| formula | space group | method | theoretical direct band gap [eV] |
|---|---|---|---|
| GaAl2P2Sb | I-4m2 | DD-RSH-CAM | 1.775 |